Simulation summary

crystal, space group, system, theory, remark, result
monoclinic FeTeO₃F, "P2₁/c, #14", "(001) facet, 18.5 Å slab", DFT-PBEsol, not the ground state, vacuum work function 5.04 eV
rhombohedral ZnMg₃Ge₂O₈, "R3̄m, #166", "substitutional In impurity at the Ge site (InGe), 1 of 4 replaced", DFT (LDA), doubtful: it includes the strain energy of another functional's geometry, ΔE_sub 2.58 eV
tetragonal RbCl₂, "I4/mmm, #139", -, DFT-PBEsol, -, volume per atom 34.1 Å³ per atom
rhombohedral MoRaF₆, "R3̄m, #166", -, hybrid DFT (HSE06), -, largest on-site spin moment 1.727 μ_B